Calculated properties

## SrBiSe2 (P4/mmm, #123)
r2SCAN+rVV10 results
net magnetic moment μ: 0.00 μB per atom

## Zn16Sn16BiAs8P23 (P2, #3)
r2SCANh results
net magnetic moment μ: 0.00 μB per atom

## FeAsO3 (Pnma)
r2SCAN+U results
net magnetic moment μ: 0.00 μB per atom

## Zr3TaN4 (P4/mmm, #123)
DFT-r2SCAN results
net magnetic moment μ: 0.00 μB per atom

## η′-Cu6Sn5
r2SCAN+rVV10 results
net magnetic moment μ: 0.00 μB per atom

## RhPdAl2 (R-3m, #166)
DFT-r2SCAN results
net magnetic moment μ: 0.00 μB per atom

## CaNi3B2 (P6/mmm, #191)
DFT-r2SCAN results
net magnetic moment μ: 0.00 μB per atom

## Ag2AuGe (Pmmn)
DFT-r2SCAN results
net magnetic moment μ: 0.00 μB per atom

## Ag16Cd8SnGe8S31 (P1, #1)
r2SCANh results
net magnetic moment μ: 0.00 μB per atom

## ordered Sn0.5Ge0.5O2 (P2/c, #13)
DFT-r2SCAN results
net magnetic moment μ: 0.00 μB per atom

## Ge9Te4S16 (I-4, #82)
DFT-r2SCAN results
net magnetic moment μ: 0.00 μB per atom

## NiCo4Te4 (P-1)
DFT-r2SCAN results
net magnetic moment μ: 0.12 μB per atom